With GGA-PBEsol, we obtain for Ir₂LaGeSi (I4mm) (remark: without LO-TO splitting) an ω_max(Γ) of 379 cm^-1.